Computed values

HSE06@PBE run on monoclinic HfSSe in P2₁/m, 2D slab, 1 layer finished: calculated lowest direct bandgap = 1.761 eV
r²SCAN+SOC run on tetragonal PdPb₂(101) in I4/mcm, 6.8 Å film finished: work function Φ = 3.95 eV
DFT (LDA) run on orthorhombic ordered Ge₀.₁₂₅Si₀.₈₇₅ in Amm2 finished: calculated maximum gap around the Fermi energy = 0.482 eV, calculated HOMO-LUMO energy gap ΔEHL = 0.482 eV
rVV10 run on orthorhombic AgNO₂ (silver nitrite) in Imm2 finished: calculated maximum gap around the Fermi energy = 1.219 eV, calculated HOMO-LUMO energy gap ΔEHL = 1.219 eV
DFT-PBE run on PtNiZn2, (110) film, about 9 Å thick ({101} on the underlying tetragonal axes), with Pd for the outermost Ni (remark: doubtful) finished: density of electronic states g(E) within roughly 0.2 eV on either side of the Fermi level = 0.321 states/eV per atom
revPBE+D3(BJ) run on rhombohedral NaBiS₂ (sodium bismuth sulfide) in R3̄m, (112̄0) face, 8.0 Å film (remark: doubtful: it includes the strain energy of another functional's geometry) finished: surface energy γ = 0.78 J/m^2
DFT-PBEsol run on orthorhombic ordered Hf₀.₂₅Ti₀.₇₅O₂ in C222, Nb_Ti (site 1 of 2), 1 in 9 (remark: doubtful) finished: total magnetization of the cell = 0.333 μB, largest on-site spin moment = 0.043 μB
PBE+D3 run on monoclinic ordered Bi₂S₁.₅Se₁.₅ in C2/m, 2D slab, 2 layers finished: electron affinity (EA) = 5.18 eV
DFT (r2SCAN) run on trigonal ordered Cd₀.₅Hg₀.₅Se₀.₅Te₀.₅ in P3m1, neutral Fᵢ, 36-atom cell, from the pure elements finished: E_form = -1.97 eV
DFT-PBEsol run on orthorhombic ordered Sr₀.₈Ca₀.₂Cl₂ in Immm, neutral Ca_Sr (site 2 of 2), 30-atom cell finished: mean outward relaxation of the nearest neighbours around the defect = -0.068 Å, maximum atomic displacement in the host lattice = 0.069 Å
DFT-PBE run on rhombohedral Au₅Sn in R32, neutral Sn_Au (next to 9 Au and 3 Sn), 24-atom cell, Au-rich (remark: doubtful: it includes the strain energy of another functional's geometry) finished: E_form = 0.92 eV
DFT (r2SCAN) run on zinc-blende tin carbide(110), 7.2 Å film, hydrogen-capped finished: ionisation energy = 4.71 eV
CHGNet 0.3.0 (machine-learned potential) run on rutile ruthenium(IV) oxide(001), 7.7 Å film finished: surface energy γ = 1.18 J/m^2
PBE+D3(BJ) run on orthorhombic ZrMoS₄ in Pmma, 2D slab, 2 layers finished: energy of cleavage = 0.52 J/m^2
optB86b-vdW run on hexagonal MoSeTe in P6₃mc, 2D slab, 1 layer (remark: doubtful: it includes the strain energy of another functional's geometry) finished: formation enthalpy = -0.35 eV atom⁻¹
DFT (r2SCAN) run on trigonal In₂GaP₂Bi in P3m1, Ge_Bi, 1 in 4 finished: cell parameter a = 4.212 Å, lattice constant c = 10.47 Å, mean dopant–neighbour distance over the 4 closest atoms = 2.493 Å, per-atom volume change ΔV/V0 = -2.772 %